First-principles data

Pb$_{2}$Zn$_{3}$SnS$_{6}$ (space group P3m1)
functional: GGA-PBEsol
V/N: 21 Å3/atom

Zr$_{3}$S$_{3}$Se$_{2}$Te (space group P3m1), -1.6% (0001) biaxial strain
functional: rev-vdW-DF2
V/N: 24 Å3/atom

Ba$_{2}$ScBiO$_{6}$ (space group Fm-3m)
functional: LDA
V/N: 14 Å3/atom

Ba$_{2}$AuCuAs$_{2}$ (space group P-6m2), 6 GPa
functional: GGA-PBEsol
V/N: 24 Å3/atom

NbWMoS$_{6}$ (space group P3m1), uniaxial strain ∥ [11-20]: -1.5%
functional: r²SCAN+D3(BJ)
V/N: 18 Å3/atom

SnTiTe$_{4}$ (space group P2/m)
functional: r²SCAN+rVV10
V/N: 31 Å3/atom

LuCoGe$_{3}$ (space group I4mm)
functional: SevenNet-l3i5 (machine-learned potential)
V/N: 18 Å3/atom

InSiP (space group R3m)
functional: PET-OMat-S (machine-learned potential)
V/N: 24 Å3/atom